[r²SCAN] a-InGaZnO4 cooled at a rate of 270 × 10¹² K/s, H atom (neighbours Zn at 1.67 Å (which has 3 O), In at 1.84 Å (5 O); nearest O at 2.54 and 2.57 Å) at interstitial H (charge -1; as H on metal; nearest metals Zn at 1.7 Å, In at 1.8 Å, Ga at 3.0 Å, Zn at 3.0 Å and Ga at 3.5 Å) (remark: such values missed their lab check, which had only other elements; a learned potential made the glass; usually not the lowest form at this charge): quadrupole coupling C_Q of ²H = 0.075 MHz, field-gradient asymmetry η = 0.15